## unsaturated bond on a Si atom bonded to three O atoms, close to the interface of SiO$_{2}$ on Si(110), in the amorphous SiO$_{2}$, 4.3 Å away from interface 2
HSE06 results
remark: one site in one model; one charge is only metastable; this method missed its lab check
ε$_{vert}$(-1→0) − E$_{V}$(Si): 0.66 eV
E$_{rel}$ (q: -1 → 0, after the vertical transition): 1.35 eV
mass-weighted atomic displacement on charge capture or emission, ΔQ (0/-1): 2.3 amu^½ Å